{"formula": "clean RuAl(110) surface", "case": "surface Ru atom (bonded to 6 Al and 4 Ru, and to O of the adsorbate; 0.2 Å above the adsorbate-free surface's top heavy atom; one of 2 alike) beside intact adsorbed O2, adsorbate coverage of 1.00 per nm²", "xc": "r²SCAN on r²SCAN+rVV10 geometries", "remark": "at best metastable, as a reacted form is lower", "Bader atomic charge q(Ru) in the electronic ground state [e]": -1.14, "QTAIM charge of Ru in the presence of the core hole, including the hole's charge [e]": -1.09}
{"formula": "gas-phase reaction B(iBu)Cl2 → BCl2 + iBu", "xc": "PBE0-D3(BJ)", "interatomic distance from boron to the carbon atom of the leaving ligand in the reactant [Å]": 1.555, "total Wiberg-Mayer bond order to the leaving ligand": 1.02, "relaxed force constant of the bond that breaks [N/m]": 382, "net Bader charge on the leaving group in the reactant [e]": -0.60, "bond snapping energy (electronic, unrelaxed fragments) [kJ mol⁻¹]": 479}
{"formula": "gold (Au)", "sg": "Fm-3m", "case": "cleavage fracture on a (111) plane decorated with In_Au substitutional defects, Γ_In = 3.39 nm⁻² (1 per 4 primitive 2D cells), cell charge q = 0, cleaved between atomic planes spaced by 2.38 Å", "xc": "r²SCAN", "remark": "this method missed its lab check", "change in relaxed work of separation per In atom (bulk-to-surface segregation energy, negative if embrittling) [eV]": -0.59, "relaxed (W_sep − W_sep,pure)/W_sep,pure [%]": -17.9}
{"formula": "gaseous CrO(OH)⁺", "case": "triplet, cation of: hydroxooxochromium", "xc": "ωB97X-D3(BJ)", "Cr partial atomic charge (Hirshfeld) [e]": 1.20, "Hirshfeld charge of the monatomic O ligand on the Cr center [e]": -0.16, "hydroxo ligand Hirshfeld charge q(OH) [e]": -0.05, "Hirshfeld spin population on the Cr atom": 2.23, "Hirshfeld spin population on the terminal O atom bonded to the central Cr": -0.27, "OH ligand Hirshfeld spin population": 0.04}
{"formula": "gaseous V(OH)3⁻", "case": "quartet, anion of: trihydroxovanadium", "xc": "ωB97X-D3(BJ)", "V partial atomic charge (Hirshfeld) [e]": 0.13, "Hirshfeld charge per hydroxo ligand [e]": -0.38, "Hirshfeld spin population on the V atom": 2.82, "Hirshfeld N_α − N_β for each hydroxo ligand": 0.06}
{"formula": "gas-phase reaction Hf(CH3)2Cp2 + SiH(OSiH3)3 → Hf(Si(OSiH3)3)(CH3)Cp2 + CH4", "case": "second reactant: a molecular model of a hydride; surface modeled: silica", "xc": "r²SCAN-D4//ωB97X-D3(BJ)", "remark": "not checked against measurements", "activation enthalpy at 298 K relative to the separated reactants on the singlet surface [kJ mol⁻¹]": 99.4}
{"formula": "one Ne atom on free-standing graphene with a six-atom hole (one ring) whose 6 rim atoms are replaced by O", "xc": "r²SCAN+rVV10", "zero-point energy shift of the penetration transition state relative to the free-gas limit [eV]": 0.013}
{"formula": "aqueous half-reaction [AuCl(H2O)3]²⁺ + 2 e⁻ ⇌ [AuCl(H2O)] + 2 H2O", "xc": "PBE0-D3(BJ)/SMD//B3LYP-D4 with 12 explicit outer waters", "remark": "the method's mean absolute error on like measurements is 0.19 V", "standard half-cell reduction potential versus SHE [V]": 1.43}
{"formula": "bixbyite indium sesquioxide", "sg": "Ia-3", "case": "Be substitutional on In (BeIn), off-center Be at the In(C2) site, charge state -1, defect density 1e20 cm⁻³, electron-phonon scattering not included", "xc": "PBEsol (partly with r²SCAN force constants) + T-matrix and Boltzmann transport", "remark": "the same calculation in r2SCAN missed its lab check on dopants that give free carriers", "LTC at room temperature with the defect modelled solely by its mass difference ΔM [W/m-K]": 12.2}
{"formula": "clean TiN(100) surface", "case": "Si atom (in Cl3Si; bonded to 3 Cl, and to Ti of the surface) of reacted SiCl4 (split into Cl3Si (on Ti) and Cl (on Ti)), adsorbate coverage of 0.86 per nm²", "xc": "RPBE ΔSCF on r²SCAN+rVV10 geometries", "remark": "not checked against measurements; other products may be lower", "Si 2p3/2 BE shift from Si with 4 bonded Cl neighbors in SiCl4 vapor (WF of the adsorbate-free surface added) [eV]": -5.48}
{"formula": "elementary step Mo(N(CH3)2)2* → Mo(N(CH3)2)* + N(CH3)2* on molybdenum (111)", "xc": "harmonic transition-state theory on optB88-vdW//rev-vdW-DF2", "remark": "the same calculation in rev-vdW-DF2 missed its lab check on barriers", "log10 of the forward rate constant in s⁻¹ at 200 °C": 8.9, "log10 of the forward rate constant in s⁻¹ at 300 °C": 9.7, "log10 of the forward rate constant in s⁻¹ at 400 °C": 10.3, "log10 of the reverse rate coefficient in s⁻¹ per surface site at 300 °C, for unit coverages of the reacting species": 10.0}
{"formula": "beta-trisilicon tetranitride", "sg": "P6_3/m", "case": "complex of an O substitutional on N and a P substitutional on Si (ON–PSi), charge +1, spin 1/2, on the N site with 3 Si at a mean 1.73 Å, about Cs symmetry, nucleus: Si with 4 N at 1.70 to 1.78 Å, 2.89 Å from the atom with the most spin, mean of 2 alike", "xc": "r²SCAN on HSE06 geometries", "remark": "this charge is never the stable one", "spin density integrated over the atom's Voronoi cell [electrons]": 0.002}
{"formula": "quartz (silicon dioxide)", "sg": "P3_221", "case": "complex of a H interstitial defect and an O self-interstitial (H_i–O_i), N↑ − N↓ equivalent to 1 μB at q = 0 and 0 μB at q = -1, higher-lying local minimum at q = 0", "xc": "r²SCAN", "remark": "such values missed their lab check", "relaxation energy in charge state 0, from the equilibrium geometry of charge state -1 [eV]": 1.21, "relaxation energy in charge state -1, from the equilibrium geometry of charge state 0 [eV]": 2.16}
{"formula": "Cl in place of one W atom 2.2 Å below the W(110) surface", "xc": "RPBE on rescaled rev-vdW-DF2 geometries", "remark": "the same calculation in rev-vdW-DF2 missed its lab check on pure metals", "substitution energy ΔE_sub (Cl source: HCl gas minus 0.5 H2, W sink: solid W) [eV]": 5.25, "energy of the impurity at this site relative to the same kind of site 4.4 Å deep (negative means more stable here) [eV]": -0.24}
{"formula": "amorphous InGaZnO4 of low density (4.75 g/cm³)", "case": "Zn atom (bonded to 4 O; to 5 O without the defect; 2.53 Å from the defect) at interstitial H (charge -1; as a hydroxyl; nearest metals In at 2.5 Å, Zn at 2.5 Å, In at 2.8 Å, Ga at 2.9 Å and In at 3.0 Å)", "xc": "r²SCAN", "remark": "such values missed their lab check; a learned potential made the glass; metals trap two of the electrons, and in HSE06 such forms are almost never as stable as charge +1", "C_Q(⁶⁷Zn) [MHz]": -21.0, "EFG asymmetry parameter η": 0.69}
{"formula": "baddeleyite-type hafnium dioxide", "case": "Ir substitutional on Hf (IrHf), N↑ − N↓ equivalent to 1 μB at q = -4 and 0 μB at q = -5, higher-lying local minimum at q = -5", "xc": "DD-r²SCAN", "remark": "one charge is never the lowest (negative U); an unsure charge correction; such values missed their lab check", "vertical electron photoionization energy of the defect in charge state -5 [eV]": 2.15}
{"formula": "adatom of hafnium on the D022-ordered Al3Hf(001) surface terminated by aluminum", "case": "most stable rearrangement of the surface atoms found with 1×1 periodicity", "xc": "RPBE", "remark": "the same calculation in r2SCAN missed its lab check on pure metals' adatoms; its lowest form is Hf on Al's site plus Al adatom", "migration energy E_m [eV]": 2.18, "activation energy for diffusion (formation + migration), stoichiometric crystal at 300 °C [eV]": 2.90, "saddle-point energy relative to the unreconstructed defect [eV]": 1.01}
{"formula": "the gas-phase dissociative ionization e⁻ + RuI2(CO) → RuI(CO) + I⁺ + 2 e⁻", "xc": "r²SCAN-D4//ωB97X-D3(BJ)", "remark": "not checked against measurements; includes a large, rough spin-orbit shift; a ground state's spin is unsure", "thermochemical reaction threshold ΔE(0 K) [eV]": 13.10}
{"formula": "CHCHCHC adsorbed on Al-terminated θ-CuAl2(001)", "xc": "optB88-vdW//rev-vdW-DF2", "remark": "the same calculation in rev-vdW-DF2 missed its lab check", "E_form using CH4 gas and H2 gas as references [eV]": 4.61}
{"formula": "GaSe monolayer, free-standing, with one top-side Se point vacancy and one Ni atom", "case": "at the highest point of the minimum-energy path through the sheet", "xc": "r²SCAN+rVV10", "z − z_mid, with z_mid the mid-plane of the sheet [Å]": -1.10, "Bader charge of Ni [e]": 0.01, "atomic moment of nickel by Hirshfeld analysis [μB]": 0.00, "total magnetic moment [μB]": 0, "nearest-neighbor Ni–Ga distance [Å]": 2.21, "nearest-neighbor Ni–Se distance [Å]": 2.50}
{"formula": "H-covered Si(001)-2×1, with its top three layers of Ge", "case": "reaction H* + H* → H2(g) (recombinative desorption; both atoms leave one Ge atom) with both atoms from the first of two neighbouring top atoms that aren't dimerised (GeH-H and GeH-H), 2.36 nm² simulation cell", "xc": "HSE06-D3(BJ)//r²SCAN+rVV10", "remark": "not checked against measurements", "ΔE to the non-interacting products (reaction energy) [eV]": 0.88, "E_rxn, adsorbed final state, no desorption [eV]": 1.03}
{"formula": "gaseous NiHI", "case": "name: hydridoiodonickel", "xc": "B2GP-PLYP-D3(BJ)//ωB97X-D3(BJ)", "remark": "the singlet is spin-contaminated, so the true gap may differ much", "electronic energy of the singlet state with respect to the triplet state [eV]": 0.66}
{"formula": "dissociative electron ionisation of an isolated AsH2(SH) molecule into AsH2⁺, neutral SH and 2 outgoing electrons", "xc": "PBE0-D3(BJ)//ωB97X-D3(BJ)", "remark": "not checked against measurements", "thermochemical reaction threshold ΔE(0 K) [eV]": 12.07}
{"formula": "cleavage of the MgH–Cl bond in gas-phase MgHCl", "xc": "B2GP-PLYP-D3(BJ)//ωB97X-D3(BJ)", "remark": "not checked against measurements", "ΔE_diss(0 K) [eV]": 4.83}
{"formula": "amorphous In-Ga-Zn-O (In:Ga:Zn = 3:1:2)", "case": "O atom (bonded to 4 In; 2.83 Å from the defect) at interstitial H (charge -1; as H on metal; nearest metals In at 1.8 Å, In at 2.0 Å, In at 2.8 Å, In at 3.0 Å and In at 3.4 Å)", "xc": "HSE06 on r²SCAN geometries", "remark": "such values missed their lab check; a learned potential made the glass; usually not the lowest form at this charge; includes a lasting rearrangement of the glass; the sign means little, as η is near 1", "C_Q(¹⁷O) [MHz]": 2.71}
{"formula": "lanthanum- and yttrium-doped Pca2_1 Hf0.5Zr0.5O2 with the two dopants on 3.12% and 3.12% of the cation sites respectively and 1.56% of the O sites vacant for charge compensation", "case": "fully relaxed at zero stress, one Hf15Zr15LaYO63 special quasirandom structure, uniform switching path that exchanges the polar and spacer layers", "xc": "GGA-PBEsol", "remark": "not checked against measurements; another path to the same state is lower", "energy barrier for polarization reversal [meV per formula unit]": 94.8}
{"formula": "Y in place of Hf paired with a vacancy of O at the head-to-tail 90° domain wall on (011) in polar orthorhombic (Pca21) HfO2", "case": "a twin that exchanges b and c, by the operation (a,c,b), charge +1, defect at (0, 0, 0) and (0.25, -0.25, -0.25) of the non-polar parent's cell, 3-fold O site, one defect per 74 Å² of wall", "xc": "r²SCAN+rVV10", "remark": "not checked against measurements; the periodic cell distorts the wall's potential step; the wall slides freely from some places; uncorrected for its images' field, which can attract the wall", "E_bind (defect–wall, positive when attractive) [eV]": 0.720}
{"formula": "F-Si(100) surface (2×1, 1 F on each dimer atom)", "case": "etch step F2(g) → F (on a further Si and a further Si) + F (on the site's neighbour Si), with the surface's Si-Si parted (the first reaction of F2 near the C-Si back bond of (*Si)2(*SiF)CF; C in place of the reacting Si atom), lateral cell size: 1.18 nm²", "xc": "r²SCAN+rVV10", "scissile F–F bond length in the transition-state geometry [Å]": 1.43}
{"formula": "Ga2O3 in the amorphous phase", "case": "O atom (bonded to 4 Ga at 1.85 to 2.15 Å), quenched, defect-free, sample ID 2", "xc": "LAK on r²SCAN geometries", "remark": "such values missed their lab check; a learned potential made the glass", "C_Q(¹⁷O) [MHz]": -1.71}
{"formula": "Si-terminated Mo3Si(110) with one Si atom in the surface plane replaced by F", "case": "relaxed F position: off-site", "xc": "rev-vdW-DF2", "remark": "this method missed its lab check on pure metals", "substitution energy ΔE_sub (F source: HF gas minus 0.5 H2, Si sink: solid Si) [eV]": 1.20, "energy of the impurity at this site relative to the same kind of site 3.2 Å deep (negative means more stable here) [eV]": -3.56}
{"formula": "amorphous HfO2/monolayer MoS2 stack", "case": "O atom (bonded to 1 H at 0.98 Å and 2 Hf at 2.11 to 2.12 Å; bonded to the added H; 6.4 Å into the amorphous HfO2 from the interface) at interstitial H (charge +1; 5.9 Å into the amorphous HfO2 from the interface) in a stack", "xc": "HSE06 ΔSCF on HSE06+D3(BJ) geometries", "remark": "atoms' shifts narrowly missed their lab check; one small model of the interface", "O 1s chemical shift from the average binding energy in the bulk-like region of the amorphous HfO2 in the absence of the defect [eV]": 1.68}
{"formula": "clean W(110) compared with amorphous SiO2 with an OH density of 4.1 nm⁻²", "case": "initial uptake of (cyclopentadienyl)tris(dimethylamido)hafnium after the inhibitor benzaldehyde (100 Pa; a full layer wherever it stays), at 10 Pa precursor", "xc": "transition-state theory on rev-vdW-DF2//r²SCAN+rVV10 (no better than guessing on published processes)", "remark": "this method missed its lab check on sticking probabilities; first steps on ideal surfaces, not a film's selectivity; one patch of a glass that a learned potential made; the slab has a lower form; this approach missed its lab check on selectivity; uptake on W(110) is rough", "log10 of the W(110)/SiO2 uptake rate ratio at 150 °C": -12.1, "log10 of the W(110)/SiO2 uptake rate ratio at 250 °C": -11.9, "log10 of the W(110)/SiO2 uptake rate ratio at 350 °C": -11.7}